Calculated properties

According to r2SCAN meta-GGA, the (112) surface of Sr2ZnWO6 (space group I4/m) (ending in 2 O over O, from the bulk band edges) has an ionisation energy of 6.56 eV.